Calculated properties

Crystal	Case	Theory	Remark	Isotropic ¹⁷O hyperfine coupling [MHz]	Principal ¹⁷O hyperfine value (smallest in size) [MHz]	Principal ¹⁷O hyperfine value (middle in size) [MHz]	Principal ¹⁷O hyperfine value (largest in size) [MHz]
InGaZnO4 in a low-density amorphous state at 5.24 g/cm³	O atom (neighbours Zn at 2.04 Å (which has 4 O), Zn at 2.09 Å (4 O), Zn at 2.09 Å (4 O), In at 2.18 Å (5 O); 2.44 Å from the defect) at interstitial H (charge 0; as H on metal; nearest metals Zn at 1.7 Å, In at 2.2 Å, Zn at 2.5 Å, Ga at 2.8 Å and In at 3.1 Å)	r2SCAN meta-GGA	a learned potential made the glass; the structure isn't a minimum in HSE06; this form is never the stable one in HSE06	-41.2	-16.4	-16.7	-90.7
amorphous In-Ga-Zn-O (In:Ga:Zn = 1:1:2)	O atom (neighbours Zn at 1.97 Å (which has 4 O), Zn at 2.06 Å (4 O), In at 2.16 Å (6 O), In at 2.26 Å (6 O); 3.02 Å from the defect) at an O vacancy (charge +1; the missing O was bonded to 2 In and 2 Zn; nearest metals Zn at 1.7 Å, In at 2.3 Å, In at 2.8 Å, Zn at 3.1 Å and Ga at 3.1 Å)	LAK on r2SCAN geometries	not checked against measurements; a learned potential made the glass; it may ionize in a larger cell; this form is never the stable one in HSE06	-70.3	-61.7	-62.1	-87.3
non-crystalline Ga-Zn oxide of metal composition Ga:Zn = 1:1	O atom (neighbours Ga at 1.90 Å (which has 4 O), Zn at 1.99 Å (4 O), Zn at 2.00 Å (4 O), Zn at 2.04 Å (3 O); 3.24 Å from the defect) at an O vacancy holding one H (charge 0; as H on metal; the missing O was bonded to 1 Ga and 2 Zn; nearest metals Ga at 1.6 Å, Zn at 1.7 Å, Zn at 2.3 Å, Ga at 3.2 Å and Ga at 3.4 Å)	HSE06 on r2SCAN geometries	not checked against measurements; a learned potential made the glass; this form is never the stable one in HSE06	-27.3	-19.8	-19.9	-42.2
Ga2O3 in the amorphous phase	O atom (neighbours Ga at 1.81 Å (which has 4 O), Ga at 1.85 Å (4 O), Ga at 2.01 Å (4 O); 2.73 Å from the defect) at an O vacancy (charge +1; the missing O was bonded to 3 Ga; nearest metals Ga at 1.7 Å, Ga at 1.9 Å, Ga at 2.5 Å, Ga at 3.0 Å and Ga at 3.5 Å)	r2SCAN meta-GGA	not checked against measurements; a learned potential made the glass; this form is never the stable one in HSE06	-38.6	-27.6	-27.7	-60.6